Simulation summary

| Formula | Theory | Remark | Result |
|---|---|---|---|
| glassy Te₀.₅Sb₀.₃₅As₀.₁₅ | r2SCAN+rVV10 | a learned potential made the glass | dens. 5.749 g/cm3; modulus of elasticity in tension 21.5 GPa; average coordination number 2.71; avg. bond length 2.824 angstrom; formation energy relative to the pure elements 0.0402 eV/atom |
| melt-quenched amorphous Co₀.₈₆Hf₀.₁₄ | r2SCAN | a learned potential made the glass | dens. 10.27 g/cm3; average coordination number 12.6; avg. bond length 2.596 angstrom; formation energy relative to the pure elements -0.0258 eV/atom |
| glassy Zn₀.₅Ge₀.₃Si₀.₂O₁.₅ | r2SCAN+rVV10 | a learned potential made the glass | dens. 4.349 g/cm3; modulus of elasticity in tension 75.8 GPa; mean cation coordination number 4.23; avg. bond length 1.859 angstrom; formation energy relative to the pure elements -1.96 eV/atom |
| glassy Ni-B-W (40 at.% B and 10 at.% W, balance Ni) | r2SCAN | a learned potential made the glass | dens. 9.367 g/cm3; average coordination number 11.3; avg. bond length 2.322 angstrom; formation energy relative to the pure elements -0.109 eV/atom |